Simulation summary

formula	symmetry	case	theory	remark	surface energy [J/m2]
Sr<sub>5</sub>Nb<sub>2</sub>O<sub>10</sub>(110) surface	Cmc2<sub>1</sub>, orthorhombic	-	r²SCAN	-	0.83
MgSnN2	Pna21	(210) surface	r²SCAN+rVV10	-	2.04
Co<sub>2</sub>Si<sub>3</sub>(10-11) surface	P6<sub>3</sub>/mmc, hexagonal	without spin polarization	r²SCAN	-	1.86
potassium aluminum tetrafluoride(001) surface	P4/mbm, tetragonal	-	r²SCAN+rVV10	-	0.40
YCu<sub>2</sub>Sb<sub>2</sub>(131) surface	Cmcm, orthorhombic	-	r²SCAN+rVV10	perhaps lowered by a distortion	0.98
TiV<sub>2</sub>O<sub>4</sub>(331) surface	Fd-3m, cubic	-	r²SCAN+rVV10	-	2.00
LiTbS2	R-3m	(10-14) surface	r²SCAN	-	0.52
divanadium phosphide(210) surface	Pnma, orthorhombic	-	r²SCAN	-	1.87
LaCoNi<sub>4</sub>(100) surface	Cmmm, orthorhombic	-	r²SCAN	-	1.84
mercury indium selenide(102) surface	I-4, tetragonal	-	r²SCAN+rVV10	-	0.56
InAlSb<sub>2</sub>(116) surface	I-42d, tetragonal	-	r²SCAN	-	0.63
AgBSe<sub>2</sub>(010) surface	Cc, monoclinic	-	r²SCAN+rVV10	-	0.34
In<sub>4</sub>Sb<sub>3</sub>Se(110) surface	I-42m, tetragonal	-	r²SCAN+rVV10	-	0.51
Sn<sub>2</sub>GeSi(112) surface	I-42d, tetragonal	-	r²SCAN	may be polar	0.97
Ta2AlC MAX phase	P63/mmc	(10-11) surface	r²SCAN	-	2.52
tetragonal SmFe2Ge2	I4/mmm	(1 0 5) face	r²SCAN	-	1.42
gittinsite (CaZrSi<sub>2</sub>O<sub>7</sub>)	-	(110) slab	r²SCAN+rVV10	-	1.66
SrAg<sub>2</sub>GeSe<sub>4</sub>(100) surface	I222, orthorhombic	-	r²SCAN+rVV10	-	0.43
Sr3AgZn	P21/m	(100) surface	PBEsol	-	0.46
Fe8Si	I4/mmm	(111) surface	r²SCAN	-	2.43
AlSiCN(10-10) surface	P3m1, trigonal	-	r²SCAN+rVV10	may be polar	3.00
SnSb<sub>4</sub>O<sub>12</sub>(100) surface	Pbcn, orthorhombic	-	r²SCAN	-	0.80
Ta<sub>2</sub>Fe<sub>3</sub>Ge(10-12) surface	P6<sub>3</sub>/mmc, hexagonal	-	r²SCAN	-	2.78
UNiAs<sub>2</sub>(100) surface	P4/nmm, tetragonal	-	r²SCAN	-	1.24